DFT results

[RPBE on r2SCAN geometries] Si(111):H (1 H on each outermost Si), one impact of a neutral 25 eV Ar atom, incident along the normal, aimed at a point 0.1 Å from the highest Si atom, on a line that passes 0.10 Å from H 1.5 Å above the top and 0.10 Å from Si at the top, slab at 0 K, at the moment of the greatest force on the projectile (remark: not checked against measurements; one trajectory, not a mean): potential energy (relative to the slab at rest and the projectile far away) = 7.64 eV